Computed values

Calculations on Hf2NbAs in P4/mmm with DFT (PBEsol) yield an elastic-constant Debye temperature T_D of 318.5 K.
Calculations on ZrPdGe in P-6m2 with DFT (PBEsol) yield an elastic-constant Debye temperature T_D of 368.7 K.
Calculations on ordered Si0.875Ge0.125 in I-42m with r2SCAN meta-GGA yield an elastic-constant Debye temperature T_D of 599.8 K.
Calculations on Hf6Ag5Au in Cmm2 with DFT (PBEsol) yield an elastic-constant Debye temperature T_D of 264.6 K.
With r2SCAN meta-GGA, we obtain for IrAsTe in Pmn21 an elastic-constant Debye temperature T_D of 347.8 K.
Calculations on Pt2AlGe in Pmc21 with PET-OMAD-S (machine-learned potential) yield an elastic-constant Debye temperature T_D of 276.0 K.
With DFT (PBEsol), we obtain for TiPdGeSi in Pmn21 an elastic-constant Debye temperature T_D of 375.0 K.
With DFT (PBEsol), we obtain for BaCd2O3 in Immm an elastic-constant Debye temperature T_D of 300.2 K.
With DFT (PBEsol), we obtain for YScCd in I4mm an elastic-constant Debye temperature T_D of 212.4 K.
Calculations on LuSbO4 in C2/m with DFT (PBEsol) yield an elastic-constant Debye temperature T_D of 344.4 K.
Calculations on Ba2Zn4AlGaCd2 in Amm2 with DFT (PBEsol) yield an elastic-constant Debye temperature T_D of 231.9 K.
Calculations on ordered CsNi2Se1.5S0.5 in Amm2 with r2SCAN meta-GGA yield an elastic-constant Debye temperature T_D of 201.4 K.
Calculations on NbVFe in Imma with DFT (PBEsol) yield an elastic-constant Debye temperature T_D of 416.8 K.
With DFT (PBEsol), we obtain for Sr6CuN in C2/m an elastic-constant Debye temperature T_D of 179.2 K.
With DFT (PBEsol), we obtain for Ca2LaTaO6 in R-3 an elastic-constant Debye temperature T_D of 452.5 K.
Calculations on Mo2Ru3Ir2Rh in Amm2 with DFT (PBEsol) yield an elastic-constant Debye temperature T_D of 517.1 K.